Calculated properties

compound; symmetry; system; functional; result
TiWNiAl5; P2; +1.5% uniaxial strain along [010]; BEEF-vdW; "electronic density of states near the Fermi level (within about 0.2 eV) 0.634 states/eV per atom; ΔE vs. the undeformed cell 2.736 meV atom⁻¹; uniaxial stress (+ tensile, − compressive) 3.897 GPa"
IrRhMnHf; P-42m; -; PET-OMat-S (machine-learned potential); mean atomic volume 15.8 Å3/atom
In2KNaO2; Cm; -; MACE-MPA-0 (machine-learned potential); "Hill shear modulus 14.20 GPa; aggregate Young's modulus Y (VRH) 35.33 GPa; Voigt-Reuss-Hill Poisson ratio ν_VRH 0.244; longitudinal sound velocity vl (polycrystalline) 3.242 km s⁻¹; vt (polycrystal) 1.886 km s⁻¹; elastic Debye temperature θD 220.9 K"
Au2Cr; Pnma; P = 6 GPa; DFT (PBEsol); magnetic moment 0.00 μ_B/atom